Al5PAs3Sb (R3m) | PET-MAD-S 1.6 (machine-learned potential) | polycrystalline shear modulus in the Voigt-Reuss-Hill approximation 37.60 GPa | VRH-averaged elastic modulus E 94.64 GPa | second-order elastic constant C11 119.9 GPa | second-order elastic constant C12 40.37 GPa | second-order elastic constant C13 33.02 GPa | second-order elastic constant C33 135.8 GPa
Cs2AlGaS4 (C2) | SevenNet-l3i5 (machine-learned potential) | polycrystalline shear modulus in the Voigt-Reuss-Hill approximation 5.69 GPa | VRH-averaged elastic modulus E 14.78 GPa | maximum zone-centre vibrational frequency of the computational cell 446.2 cm-1 | formation energy referenced to the C2/c phases of CsGaS2 and CsAlS2 1.803 meV/atom | Hill-averaged Poisson ratio 0.298 | isotropic aggregate VP 2.530 km/s
Mg3CoSi2O8 (No. 26) | SevenNet-0 (machine-learned potential) | polycrystalline shear modulus in the Voigt-Reuss-Hill approximation 54.37 GPa | VRH-averaged elastic modulus E 140.6 GPa | maximum zone-centre vibrational frequency of the computational cell 930.1 cm-1 | Hill-averaged Poisson ratio 0.293 | isotropic aggregate VP 7.302 km/s | shear sound speed (polycrystalline) 3.951 km/s
Mn4Pt5Ni7 (No. 35) | PET-OMat-S (machine-learned potential) | polycrystalline shear modulus in the Voigt-Reuss-Hill approximation 89.05 GPa | VRH-averaged elastic modulus E 226.9 GPa | maximum zone-centre vibrational frequency of the computational cell 268.4 cm-1
K5Cl3Br2 (No. 12) | PET-OMat-S (machine-learned potential) | polycrystalline shear modulus in the Voigt-Reuss-Hill approximation 8.36 GPa | VRH-averaged elastic modulus E 21.09 GPa
zinc-blende SiGe | PET-OMat-S (machine-learned potential) | polycrystalline shear modulus in the Voigt-Reuss-Hill approximation 53.19 GPa | VRH-averaged elastic modulus E 128.2 GPa | second-order elastic constant C11 125.0 GPa | second-order elastic constant C12 46.08 GPa | second-order elastic constant C44 64.97 GPa | Hill-averaged Poisson ratio 0.205
CoNi2Fe (No. 123) | EAM (force field) | polycrystalline shear modulus in the Voigt-Reuss-Hill approximation 63.56 GPa | VRH-averaged elastic modulus E 168.4 GPa | maximum zone-centre vibrational frequency of the computational cell 310.8 cm-1 | formation energy referenced to the Pm-3m phases of Ni3Fe and Co3Fe 0.562 meV/atom | Hill-averaged Poisson ratio 0.325 | isotropic aggregate VP 5.326 km/s
Al2Ga6PAs7 (Cm) | MACE-MPA-0 (machine-learned potential) | polycrystalline shear modulus in the Voigt-Reuss-Hill approximation 35.64 GPa | VRH-averaged elastic modulus E 91.73 GPa | maximum zone-centre vibrational frequency of the computational cell 338.1 cm-1 | formation energy referenced to the Cm phases of Ga8PAs7 and Al8PAs7 0.331 meV/atom | Hill-averaged Poisson ratio 0.287 | empirically estimated Vickers hardness 5.382 GPa
Zr2SSe3 (No. 8) | MACE-MPA-0+D3(BJ) (machine-learned potential) | polycrystalline shear modulus in the Voigt-Reuss-Hill approximation 24.38 GPa | VRH-averaged elastic modulus E 59.44 GPa | Hill-averaged Poisson ratio 0.219
BiSb3S2Te4 (No. 8) | PET-OMAD-S (machine-learned potential) | polycrystalline shear modulus in the Voigt-Reuss-Hill approximation 15.36 GPa | VRH-averaged elastic modulus E 38.55 GPa | Hill-averaged Poisson ratio 0.255 | isotropic aggregate VP 2.686 km/s | shear sound speed (polycrystalline) 1.541 km/s | ΘD (elastic) 165.0 K
CsKPdF6 (No. 216) | PBEsol | polycrystalline shear modulus in the Voigt-Reuss-Hill approximation 6.76 GPa | VRH-averaged elastic modulus E 17.94 GPa | maximum zone-centre vibrational frequency of the computational cell 587.1 cm-1 | formation energy referenced to the Fm-3m phases of Cs2PdF6 and K2PdF6 13.13 meV/atom | Hill-averaged Poisson ratio 0.327 | isotropic aggregate VP 2.567 km/s
Al4AsP3 (No. 215) | MACE-MPA-0+D3(BJ) (machine-learned potential) | polycrystalline shear modulus in the Voigt-Reuss-Hill approximation 42.25 GPa | VRH-averaged elastic modulus E 111.2 GPa | maximum zone-centre vibrational frequency of the computational cell 419.1 cm-1 | formation energy referenced to the F-43m phases of AlP and AlAs 3.331 meV/atom | Hill-averaged Poisson ratio 0.315 | empirically estimated Vickers hardness 6.380 GPa
HfTiN (No. 65) | PET-OMat-S (machine-learned potential) | polycrystalline shear modulus in the Voigt-Reuss-Hill approximation 110.3 GPa | VRH-averaged elastic modulus E 277.9 GPa
Mg2H4MoWO10 (No. 1) | MACE-MPA-0 (machine-learned potential) | polycrystalline shear modulus in the Voigt-Reuss-Hill approximation 27.17 GPa | VRH-averaged elastic modulus E 69.62 GPa | maximum zone-centre vibrational frequency of the computational cell 3544 cm-1 | formation energy referenced to the P-1 phases of MgH2MoO5 and MgH2WO5 -0.918 meV/atom | Hill-averaged Poisson ratio 0.281 | isotropic aggregate VP 4.964 km/s
Sc2AlN3 (C2/c) | PET-OMat-S (machine-learned potential) | polycrystalline shear modulus in the Voigt-Reuss-Hill approximation 148.4 GPa | VRH-averaged elastic modulus E 359.7 GPa | Hill-averaged Poisson ratio 0.212 | isotropic aggregate VP 9.899 km/s | shear sound speed (polycrystalline) 5.985 km/s | ΘD (elastic) 896.2 K
MgZnF4 (No. 109) | PBEsol | polycrystalline shear modulus in the Voigt-Reuss-Hill approximation 42.29 GPa | VRH-averaged elastic modulus E 112.0 GPa | maximum zone-centre vibrational frequency of the computational cell 512.9 cm-1 | formation energy referenced to the P42/mnm phases of MgF2 and ZnF2 1.549 meV/atom | Hill-averaged Poisson ratio 0.325 | isotropic aggregate VP 6.332 km/s
Ga2AlAs2Sb (No. 156) | PET-OMat-S (machine-learned potential) | polycrystalline shear modulus in the Voigt-Reuss-Hill approximation 33.63 GPa | VRH-averaged elastic modulus E 83.77 GPa | second-order elastic constant C11 104.6 GPa | second-order elastic constant C12 32.32 GPa | second-order elastic constant C13 26.18 GPa | second-order elastic constant C33 115.1 GPa
cubic cadmium monosulfide (No. 216) | PBE+D3 | polycrystalline shear modulus in the Voigt-Reuss-Hill approximation 16.65 GPa | VRH-averaged elastic modulus E 45.71 GPa | second-order elastic constant C11 71.66 GPa | second-order elastic constant C12 53.99 GPa | second-order elastic constant C44 25.41 GPa | Hill-averaged Poisson ratio 0.373 [experiment: CdS (P63mc): Poisson's ratio = 0.38; CdS (hexagonal, P63mc): shear modulus = 15 GPa (polycrystal, 293 K), Young's modulus = 42 GPa (polycrystal, 293 K)]
Si3Ge (No. 115) | PET-OMat-S (machine-learned potential) | polycrystalline shear modulus in the Voigt-Reuss-Hill approximation 57.39 GPa | VRH-averaged elastic modulus E 138.9 GPa | second-order elastic constant C11 164.7 GPa | second-order elastic constant C12 24.38 GPa | second-order elastic constant C13 51.02 GPa | second-order elastic constant C33 136.9 GPa
InGa3AsPSb2 (Cm) | PBEsol (remark: doubtful) | polycrystalline shear modulus in the Voigt-Reuss-Hill approximation 32.61 GPa | VRH-averaged elastic modulus E 82.38 GPa | Hill-averaged Poisson ratio 0.263 | empirically estimated Vickers hardness 4.923 GPa | isotropic aggregate VP 4.359 km/s | shear sound speed (polycrystalline) 2.470 km/s
MgZnGeSiO6 (No. 146) | MACE-MPA-0 (machine-learned potential) | polycrystalline shear modulus in the Voigt-Reuss-Hill approximation 83.82 GPa | VRH-averaged elastic modulus E 216.4 GPa | second-order elastic constant C11 365.4 GPa | second-order elastic constant C12 139.9 GPa | second-order elastic constant C13 74.56 GPa | second-order elastic constant C33 274.5 GPa
Na2Se (disodium selenide) (No. 139) | PBEsol | polycrystalline shear modulus in the Voigt-Reuss-Hill approximation 15.20 GPa | VRH-averaged elastic modulus E 38.00 GPa
BaSrSbVO6 (Pm) | PET-OMat-S (machine-learned potential) (remark: doubtful: it relaxed to a cell whose proportions differ from the given one's by over 8%) | polycrystalline shear modulus in the Voigt-Reuss-Hill approximation 28.09 GPa | VRH-averaged elastic modulus E 73.27 GPa | maximum zone-centre vibrational frequency of the computational cell 807.7 cm-1 | formation energy referenced to the Pm phases of Ba2SbVO6 and Sr2SbVO6 13.29 meV/atom | Hill-averaged Poisson ratio 0.304 | isotropic aggregate VP 4.593 km/s
ferroelectric LiNbO3 (R3c) | CHGNet 0.3.0 (machine-learned potential) | polycrystalline shear modulus in the Voigt-Reuss-Hill approximation 43.13 GPa | VRH-averaged elastic modulus E 111.9 GPa | second-order elastic constant C11 143.8 GPa | second-order elastic constant C12 63.10 GPa | second-order elastic constant C13 61.58 GPa | second-order elastic constant C33 171.3 GPa [experiment: shear modulus = 66.86 GPa (trigonal, single crystal, 298 K, Hill average of single-crystal constants, adiabatic, ultrasonic pulse), Young's modulus = 170 GPa, C11 = 203 GPa (single crystal, constant field), C12 = 53 GPa (trigonal, single crystal, 298 K), C13 = 75 GPa (trigonal, single crystal, 293 K, ultrasonic), C33 = 245 GPa (single crystal)]